{"formula": "Al2MgS4", "sg": "R-3m", "xc": "r²SCAN+rVV10", "bulk modulus [GPa]": 43}
{"formula": "TlZrF7", "sg": "P21/c", "xc": "GGA-PBEsol", "crystallographic density Dx [g/cm3]": 5.35}
{"formula": "LuTa2B6", "sg": "R-3m", "case": "(11-23) surface", "xc": "r²SCAN", "WF [eV]": 4.15}
{"formula": "MgRaSi", "sg": "P4/nmm", "case": "(001) face", "xc": "r²SCAN", "WF [eV]": 1.57}